When BiAsO4 (Cmcm, No. 63) is calculated with r2SCAN, the electron effective mass m* is 0.79 m₀.

We ran r2SCAN on SrAu2P4 (Fddd, No. 70) and found that its electron effective mass m* is 0.38 m₀.

We ran r2SCAN+rVV10 on Ag2BeSiTe4 (I-4) and found that its electron effective mass m* is 0.34 m₀.

We ran r2SCAN+rVV10 on Rb2Pb2BiSb (P3m1) and found that its electron effective mass m* is 0.37 m₀.

When MgCo3MnO8 (C2) is calculated with r2SCAN+U, the electron effective mass m* is 1.70 m₀.

When Ba2CoO4 (P21/c, No. 14) is calculated with r2SCAN+U, the electron effective mass m* is 8.40 m₀.

We ran r2SCAN+rVV10 on C12H16Cl2N4Ni (P21/c, No. 14) and found that its electron effective mass m* is 22.00 m₀.

We ran r2SCAN+rVV10 on ZnCl2 (I-42d) and found that its electron effective mass m* is 0.44 m₀.

We ran r2SCAN+rVV10 on RbDy2Cl7 (Pnma, No. 62) and found that its electron effective mass m* is 1.40 m₀.

We ran r2SCAN+U+rVV10 on NaCaMnCl5 (C2/c, No. 15) and found that its electron effective mass m* is 1.10 m₀.

We ran r2SCAN+rVV10 on Rb2ThCl4F2 (C2/m, No. 12) and found that its electron effective mass m* is 12.00 m₀.

When CsGdSe2 (R-3m, No. 166) is calculated with r2SCAN+rVV10, the electron effective mass m* is 0.54 m₀.

When Na2PuCl5 (Cmcm, No. 63) is calculated with r2SCAN+rVV10, the electron effective mass m* is 13.00 m₀.

We ran r2SCAN on KTlF3 (P-1, No. 2) and found that its electron effective mass m* is 0.94 m₀.

When SrAgSeF (P4/nmm) is calculated with r2SCAN, the electron effective mass m* is 0.32 m₀.

When K2Tl2SnO6 (C2/m, No. 12) is calculated with r2SCAN, the electron effective mass m* is 0.37 m₀.

We ran r2SCAN+U on K3Ni2F7 (I4/mmm, No. 139) and found that its electron effective mass m* is 4.40 m₀.

We ran r2SCAN on La2HfO5 (Cmcm, No. 63) and found that its electron effective mass m* is 0.62 m₀.

When TlBa2Nb3O10 (P4/mmm, No. 123) is calculated with r2SCAN, the electron effective mass m* is 0.45 m₀.

When Rb2Ga2As2O7 (P-3m1) is calculated with r2SCAN, the electron effective mass m* is 1.80 m₀.

When C24H20N6O2 (P-1, No. 2) is calculated with r2SCAN+rVV10, the electron effective mass m* is 7.20 m₀.

We ran r2SCAN+rVV10 on Rb2SrPbCl6 (P21/c, No. 14) and found that its electron effective mass m* is 1.30 m₀.

We ran r2SCAN+U on SrCeO2Br (Cmc21, No. 36) and found that its electron effective mass m* is 0.52 m₀.

When RbSb(CO3)2 (C2/c, No. 15) is calculated with r2SCAN, the electron effective mass m* is 6.70 m₀.